Simulation summary

When FeGa2Al6 (space group P-62m) is calculated with WC, the mean density of states in a window of roughly ±0.2 eV centred on E$_{F}$ is 0.295 states/eV per atom, the spin polarization near E$_{F}$ is 7.62 % and the largest atomic spin magnetic moment is 0.460 μB.
We ran DFT (PBEsol) on tetragonal AlWZr$_{2}$ (space group P4/mmm) (lattice parameters set to Ti$_{2}$WAl values) and found that its θ$_{D}$ from the mean sound velocity is 384.2 K.